{"formula": "orthorhombic Lu₂Ni₂In", "sg": "Cmmm, No. 65", "case": "a < b setting", "xc": "r²SCAN with spin–orbit coupling", "remark": "not checked against measurements", "aa component of the squared intraband plasma frequency, (ħω_p,aa)² [eV²]": 29.5, "squared Drude plasma frequency (ħω_p)² along b [eV²]": 8.24, "square of the intraband plasma energy along the c axis [eV²]": 27.6}
{"formula": "MoCo2B4", "sg": "Immm", "xc": "r²SCAN with spin–orbit coupling", "remark": "not checked against measurements", "aa component of the squared intraband plasma frequency, (ħω_p,aa)² [eV²]": 14.7, "squared Drude plasma frequency (ħω_p)² along b [eV²]": 20.9, "square of the intraband plasma energy along the c axis [eV²]": 10.9}